MnAu4Mg3 (#139), +0.75% equibiaxial strain in (001) by PBEsol -> volume 16.9 Å³/atom